Calculations on perovskite-structured CaHfO3 (+2% biaxial strain in the (110) film plane, Pnma symmetry) with DFT (PBEsol) (remark: not checked against measurements) yield a lowest non-acoustic phonon frequency at the gamma point (20-atom cell, LO-TO splitting omitted) of 80 1/cm and a frequency of the hardest optical Γ mode in the 20-atom cell with no LO-TO correction of 780 1/cm.
With DFT (PBEsol), we obtain for perovskite SrTiO3 with 1 Zn for Ti and 2 Nb for Ti in 8 formula units (lowest arrangement found, stress-free, space group P1) (remark: not checked against measurements; functionals give different space groups) a lowest non-acoustic phonon frequency at the gamma point (40-atom cell, LO-TO splitting omitted) of 30 1/cm and a frequency of the hardest optical Γ mode in the 40-atom cell with no LO-TO correction of 823 1/cm.
With DFT (PBEsol), we obtain for perovskite BaTiO3 with 6 Ti replaced by Hf in a supercell of 8 formula units (stress-free P4mm structure, one SQS configuration) (remark: not checked against measurements; its symmetry isn't settled) a lowest non-acoustic phonon frequency at the gamma point (40-atom cell, LO-TO splitting omitted) of 8 1/cm and a frequency of the hardest optical Γ mode in the 40-atom cell with no LO-TO correction of 843 1/cm.
With DFT (PBEsol), we obtain for a perovskite-type SrTiO3/LaAlO3 superlattice with (001) interfaces (alternating 2 and 2 cation layers, stress-free, space group P4bm) (remark: not checked against measurements; its symmetry isn't settled; a negative frequency is imaginary) a lowest non-acoustic phonon frequency at the gamma point (40-atom cell, LO-TO splitting omitted) of -19 1/cm and a frequency of the hardest optical Γ mode in the 40-atom cell with no LO-TO correction of 837 1/cm.
Calculations on a rutile cell of 8 TiO2 formula units in which tin replaces 1 of the titanium atoms ((110) film, -2% epitaxial strain, C2/m structure) with DFT (PBEsol) (remark: not checked against measurements) yield a lowest non-acoustic phonon frequency at the gamma point (24-atom cell, LO-TO splitting omitted) of 74 1/cm and a frequency of the hardest optical Γ mode in the 24-atom cell with no LO-TO correction of 823 1/cm.
With DFT (PBEsol), we obtain for anatase TiO2:Al,Sb (2 Al and 2 Sb at Ti sites, 8-formula-unit cell) (lowest-energy config. found, stress = 0, SG C2/m) (remark: not checked against measurements) a lowest non-acoustic phonon frequency at the gamma point (24-atom cell, LO-TO splitting omitted) of 73 1/cm and a frequency of the hardest optical Γ mode in the 24-atom cell with no LO-TO correction of 834 1/cm.
With DFT (PBEsol), we obtain for aluminum-doped TiO2 anatase (2 Al in place of titanium and 1 vacant oxygen site in 8 formula units) (stress-free P-1 structure, one SQS configuration) (remark: not checked against measurements; the anatase cell is partly reconstructed) a lowest non-acoustic phonon frequency at the gamma point (23-atom cell, LO-TO splitting omitted) of 66 1/cm and a frequency of the hardest optical Γ mode in the 23-atom cell with no LO-TO correction of 939 1/cm.
With DFT (PBEsol), we obtain for rocksalt MgO with 6 Mg replaced by Be in a supercell of 16 formula units (single quasirandom supercell with P1 symmetry at zero stress) (remark: not checked against measurements; the rock-salt cell is probably only metastable; the rock-salt cell is far from its ideal form) a lowest non-acoustic phonon frequency at the gamma point (32-atom cell, LO-TO splitting omitted) of 99 1/cm and a frequency of the hardest optical Γ mode in the 32-atom cell with no LO-TO correction of 1120 1/cm.
Calculations on the rutile modification of TiO2 (epitaxial (111) film, 0% in-plane biaxial strain, I212121 symmetry) with DFT (PBEsol) (remark: not checked against measurements; its symmetry isn't settled) yield a lowest non-acoustic phonon frequency at the gamma point (24-atom cell, LO-TO splitting omitted) of 12 1/cm and a frequency of the hardest optical Γ mode in the 24-atom cell with no LO-TO correction of 795 1/cm.